Computed values

compound; symmetry; case; method; remark; result
alpha-quartz SiO2; P3221; Al on Si's site, charge 0, spin 1/2, about C1 symmetry, nucleus: O with 1 Si at 1.60 Å and 1 Al at 1.71 Å, 2.67 Å from the atom with the most spin; r2SCAN on HSE06 geometries; "HSE06, which gave the structure, may spread the hole too far; the sign means little, as η is near 1"; quadrupole coupling eQVzz/h of ¹⁷O -2.59 MHz
monoclinic HfO2; P2_1/c; Sn on the Hf site, charge -1, spin 1/2, about C1 symmetry, nucleus: O with 3 Hf at 2.12 to 2.19 Å and 1 Sn at 2.31 Å, 2.31 Å from the atom with the most spin; r2SCAN on HSE06 geometries; this charge is never the stable one; "quadrupole coupling eQVzz/h of ¹⁷O -0.85 MHz; net spin on the atom (in its Voronoi cell) 0.091 electrons"